r²SCAN+rVV10 and r²SCAN predicts that InBiSr2S5 (Cmc21) has a frequency of the strongest IR mode of 103 cm^-1, an intensity of the strongest infrared line of 669 km/mol, a total integrated IR intensity of 4137 km/mol and a frequency of the highest polar LO mode of 365 cm^-1.

r²SCAN gives LaAgC2O6 (C2/c) a frequency of the strongest IR mode of 1363 cm^-1, an intensity of the strongest infrared line of 2956 km/mol, a total integrated IR intensity of 8493 km/mol and a frequency of the highest polar LO mode of 1596 cm^-1.

r²SCAN+rVV10 and r²SCAN gives In2Zn2S5 (P63mc) a frequency of the strongest IR mode of 229 cm^-1, an intensity of the strongest infrared line of 816 km/mol, a total integrated IR intensity of 3113 km/mol and a frequency of the highest polar LO mode of 410 cm^-1.

r²SCAN gives bismutocolumbite (NbBiO4) a frequency of the strongest IR mode of 510 cm^-1, an intensity of the strongest infrared line of 2181 km/mol, a total integrated IR intensity of 10246 km/mol and a frequency of the highest polar LO mode of 789 cm^-1.